Within HSE06, SrCa2LaNiFeNb2O12 [Cc] is found to have a theoretical band gap of 2.58 eV. Ge1 W6 [P4/mmm] was studied in r2SCAN, where its net moment equals 0.00 μB per atom. Within r2SCAN, H6 K1 Mn2 [Fm$\bar{3}$m] is found to have a density of 2.47 g/cm³, an energy above competing phases of 105 meV/atom, a cohesive energy of 2.40 eV/atom and a states at Fermi level of 0.07 per eV per atom. Within HSE06, Ra4Bi2O9 [P-1] is found to have a theoretical band gap of 1.93 eV. Co4 Pd1 Zn5 [P2$_{1}$] was studied in r2SCAN, where its net moment equals 0.63 μB per atom. In5 Si2 [P2$_{1}$/m] was studied in r2SCAN, where its theoretical band gap equals 0.00 eV. Within derived from diffusion Monte Carlo on cohesion (with LDA's fixed nodes) and from the RPA on formation and cohesion (on r2SCAN's orbitals), Ba2OTe [P4/nmm] is found to have a shortfall of the RPA's cohesive energy of 0.14 eV per atom. Zr2GeN4 [Pmma] was studied in HSE06, where its density equals 5.98 g/cm³. Cs4 Cu1 Ga1 Te4 [P$\bar{1}$] was studied in HSE06, where its theoretical band gap equals 1.68 eV. Nb2 O4 Ti1 [P1] was studied in r2SCAN+U, where its energy of formation equals -2.73 eV per atom. MnZnGe [P4/nmm] was studied in r2SCAN (remark: the magnetic order is undecided), where its net moment equals 0.00 μB per atom. Within r2SCAN, a (311)-oriented spinel Ni$_{3}$Se$_{4}$ surface is found to have a surface energy of 0.66 J/m².